Simulation summary

* free pair of neutral copper and antimony atoms, lowest electronic state found, head-on collision, by centre-of-mass energy: scalar-relativistic ωB97M-V (remark: not checked against measurements) distance of closest approach (at 1000 eV) 0.628 Å, distance of closest approach (at 3000 eV) 0.4534 Å
* gas-phase oxidative-addition pathway from RhH(CO)₃ + SiH₂Cl₂ to RhH₂(SiHCl₂)(CO)₃: collision-limit rate theory on ωB97M-V//ωB97X-D3(BJ) (remark: this method missed its lab check on rates; no saddle was found, and the real rate may be far lower; may be far slower at low pressure) log10 of an upper bound on the reaction probability per collision (400 °C, high-pressure limit) -0.2
* β-Si3N4 (P63/m), Ge on Si's site next to interstitial O, charge 0, atom: N with 1 O at 1.51 Å, 2 Si at 1.77 to 1.83 Å and 1 Ge at 1.88 Å, 1.5 Å from the defect: r2SCAN Bader charge of N (ground state) -1.40 e, change in the Bader charge of N (from the perfect crystal) 0.93 e
* gaseous OsCl, name: osmium monochloride: ωB97M-V//ωB97X-D3(BJ) change in the cation's energy on relaxing from the neutral's geometry -0.01 eV, change in the anion's energy on relaxing from the neutral's geometry -0.24 eV
* amorphous Ga-Zn-O with Ga:Zn = 5:1, Ga atom (neighbours O at 1.84, 1.84 and 1.94 Å; nearest metal Ga at 3.01 Å; 1.75 Å from the defect) with the most spin in its sphere at an O vacancy (charge +1; the missing O was bonded to 3 Ga; nearest metals Ga at 1.8 Å, Ga at 1.9 Å, Ga at 2.9 Å, Zn at 3.7 Å and Ga at 3.7 Å): HSE06 on r²SCAN geometries (remark: a learned potential made the glass; this form is never the stable one in HSE06) net s spin on the atom (in its PAW sphere) 0.164 electrons, net p spin on the atom (in its PAW sphere) 0.127 electrons, net d spin on the atom (in its PAW sphere) 0.001 electrons
* decomposition of surface-bound SiI₂N(CH₃)₂ to surface-bound N(CH₃)₂ and SiI₂ on silicon-terminated Mo₃Si(110): rev-vdW-DF2 N-Si distance in the transition state (breaking bond) 2.73 Å, magnitude of the transition state's imaginary frequency (rigid slab) 129 cm-1, net Bader charge on the adsorbate in the transition state -0.82 e, zero-point correction to the forward barrier -0.02 eV
* Sc-substituted polar orthorhombic HfO₂ with Sc on 6.25% of cation sites and 1.56% of the O sites vacant to compensate it, (111) film at -1% biaxial strain, one quasi-random Hf30Sc2O63 cell, single domain, axis 1 the long one and 3 along the polarization as counted from fluorite: r²SCAN+rVV10 clamped-ion piezoelectric constant e33 0.59 C/m², internal-strain part of the piezoelectric constant e33 -1.91 C/m², clamped-ion elastic constant C33 459 GPa
* AlMe3 adsorbed on bare GaN(10-10), coverage 1.01 per nm², intact: rev-vdW-DF2//r²SCAN+rVV10 (remark: not checked against measurements; partly dissociated, with a bond stretched by over 18%; counts from the monomer, though the vapour can be largely dimers; at best metastable, as a reacted form is lower in r2SCAN+rVV10) adsorption energy (negative if bound) -2.15 eV
* otherwise bare Si₀.₂₅Ge₀.₇₅(001)-2×1, reaction H* + H* → H2(g) (recombinative desorption) at neighbouring atoms of two dimers in one row (Si-H and Si-H), 2.51 nm² cell: r²SCAN+rVV10 (remark: one random arrangement of the alloy) H-H distance at the transition state (a bond that the reaction forms) 0.91 Å, Si-H distance at the transition state (a bond that the reaction breaks, shorter of two) 1.92 Å, Si-H distance at the transition state (a bond that the reaction breaks, longer of two) 1.99 Å, lower bound on the transition state's imaginary frequency 357 cm-1
* monoclinic HfO₂, Al–vacancy complex (Al_Hf–V_O), charge 0, spin 1/2, on the O site with 3 Hf at a mean 2.08 Å, about C1 symmetry, nucleus: Al with 5 O at 1.84 to 2.05 Å, part of the defect, 4.31 Å from the atom with the most spin: DD-PBE0 on HSE06 geometries (remark: the isotropic part lacks core polarization) isotropic ²⁷Al hyperfine coupling a 37.1 MHz, axial ²⁷Al hyperfine coupling b (A∥ = a + 2b) 2.63 MHz
* gaseous TaO(OMe), name: methoxooxotantalum: binary-encounter-Bethe (BEB) theory on Hartree-Fock orbitals with an ωB97M-V threshold (remark: not checked against measurements; Hartree-Fock's electronic state may differ from DFT's; spin-contaminated) total electron-impact ionization cross section at 50 eV 9.75 Å², total electron-impact ionization cross section at 70 eV 10.4 Å², total electron-impact ionization cross section at 100 eV 10.2 Å², total electron-impact ionization cross section at 200 eV 8.32 Å², total electron-impact ionization cross section at 500 eV 5.02 Å², total electron-impact ionization cross section at 1000 eV 3.08 Å²
* In1 N1 (P6₃mc, #186), I_1 stacking fault on (0001), with 2×10²⁰ free holes per cm³: LDA on r²SCAN geometries (remark: not checked against measurements) fault energy 33.9 mJ/m²
* free pair of neutral technetium and rhodium atoms, lowest electronic state found, relative to the separate atoms: scalar-relativistic Hartree-Fock (remark: not checked against measurements) interaction energy (0.3 Å apart) 11353.6 eV, interaction energy (0.35 Å apart) 7808.8 eV, interaction energy (0.4 Å apart) 5404.3 eV, interaction energy (0.45 Å apart) 3817.6 eV, interaction energy (0.5 Å apart) 2789.1 eV, interaction energy (0.6 Å apart) 1591.5 eV
* amorphous Si₃N₄ with 4.3 NH₂/nm² and 4.3 NH/nm² vs amorphous SiO₂ with 4.1 OH/nm², initial uptake of HfCl4 after the inhibitor butanal (100 Pa; a layer with a one-molecule gap in each cell wherever it stays), precursor at 10 Pa: transition-state theory on optB88-vdW//r²SCAN+rVV10 (no better than guessing on published processes) (remark: r2SCAN+rVV10 missed its lab check on sticking probabilities; first steps on ideal surfaces, not a film's selectivity; one patch of a glass that a learned potential made; the slab has a lower form; this approach missed its lab check on selectivity) log10 of the uptake rate on Si3N4 over that on SiO2 (150 °C) 0.0, log10 of the uptake rate on Si3N4 over that on SiO2 (250 °C) 0.0, log10 of the uptake rate on Si3N4 over that on SiO2 (350 °C) 0.1
* Ca2 In1 Pt2 (C2/c, #15), r2SCAN structure, axes b < c < a: PBEsol + Boltzmann transport with a constant relaxation time (remark: the same calculation in r2SCAN missed its lab check on Hall coefficients for a constant mean free path; the mean Hall coefficient's sign depends on the scattering that is assumed) ordinary weak-field Hall coefficient at 295 K (negative if electron-like) (averaged over directions) -3.65 ×10⁻¹⁰ m³/C
* the aqueous equilibrium [Pb(H2O)6]²⁺ + F⁻ ⇌ [PbF(H2O)3]⁺ + 3 H2O: ωB97M-V/SMD//B3LYP-D4 with 12 explicit outer waters (remark: this method missed its lab check; the method's mean absolute error on like measurements is 1.8 log units) log10 of the binding constant at 25 °C 1.5, standard Gibbs energy of reaction at 25 °C -8.7 kJ/mol
* atomic O adsorbed on hydroxylated anatase TiO2(001), with 4.7 terminal OH per nm², coverage 0.78 per nm²: HSE06-D3//r²SCAN+rVV10 (remark: not checked against measurements; the real surface's reconstruction is left out; a bond of the surface opens) adsorption energy (negative if bound) -1.70 eV, adsorption energy (against half a free O2 molecule) 1.01 eV
* gas-phase dissociative ionization e⁻ + SiCl3(OMe) → SiCl3 + OCH3⁺ (rearranged) + 2 e⁻: PBE0-D3(BJ)//ωB97X-D3(BJ) (remark: not checked against measurements) thermochemical threshold energy at 0 K 12.07 eV
* amorphous phase of MgAl₂O₄, reaction Al-O + H2O → Al-OH + H-O of one molecule with one Al-O bond, at one 1.78 Å bond picked as typical, with the attacked Al bonded to 4 O, and the leaving O to 3 Al at angles of 112° and 117° to the bond: r²SCAN+rVV10 (remark: barely checked against measurements; a learned potential made the glass; other bonds change too; probably about 0.2 eV too low, to judge by coupled cluster on molecules; the search is unsure in glasses with a metal; includes the molecule's move from another atom, where it may react more easily; the attacked bond doesn't fully break; a higher saddle may lie on the way) activation barrier (from the molecule's lowest state beside the bond) 1.27 eV
* MoI4 adsorbed on Si-terminated hexagonal MoSi2(10-11): detailed balance with unit sticking on RPBE//rev-vdW-DF2 (remark: the same calculation in rev-vdW-DF2 missed its lab check on binding energies; the surface itself rearranges) log10 of the desorption rate constant in s⁻¹ (200 °C) 3.7, log10 of the desorption rate constant in s⁻¹ (300 °C) 6.3, log10 of the desorption rate constant in s⁻¹ (400 °C) 8.2
* W(CH₃)₅* → W(CH₃)₄* + CH₃* on W(110): RPBE//rev-vdW-DF2 (remark: no saddle, as the path falls straight to the products) energy of the proposed path's top above the adsorbed reactant 0.00 eV
* Si, Sn–Fe complex (Sn_Si–Feᵢ), charge +1, spin 3/2, about C2v symmetry, nucleus: Si with 4 Si at 2.34 to 2.36 Å, 4.55 Å from the atom with the most spin, mean of 4 alike: r²SCAN on HSE06 geometries net spin on the atom (in its Voronoi cell) 0.009 electrons
* clean amorphous InGaZnO₄, surface O atom (bonded to 2 Ga; 0.4 Å below the surface's top heavy atom): PBEsol ΔSCF on r²SCAN+rVV10 geometries (remark: its lab check passed, but had no case like this; one small patch, and a learned potential made the glass) core-level O 1s binding energy (from the vacuum level, calibrated to one measured line) 535.82 eV, core-level O 1s binding-energy shift (relative to the substrate's own line) -0.27 eV
* wurtzite ZnO with 25% Li and 25% Sc on the cation sublattice, stress-free, one quasi-random Zn24Li12Sc12O48 cell: LDA (remark: not checked against measurements) longitudinal sound speed along c at open circuit 6.02 km/s